Computed values

| formula | system | method | remark | ¹⁷O quadrupole coupling C_Q (eQV_zz/h) [MHz] | quadrupolar asymmetry parameter η_Q |
|---|---|---|---|---|---|
| reduced-density amorphous InGaZnO4 (ρ = 5.53 g cm⁻³) | O atom (bonded to 1 Ga and 3 Zn; 3.05 Å from the defect) at an O vacancy holding two H (charge +2; as one H on metal and a hydroxyl; the missing O was bonded to 1 In, 1 Ga and 1 Zn; nearest metals Zn at 1.9 Å, In at 2.1 Å, Ga at 2.7 Å, Zn at 3.4 Å and Zn at 3.4 Å) | DFT-r2SCAN | such values missed their lab check; a learned potential made the glass | -2.58 | 0.43 |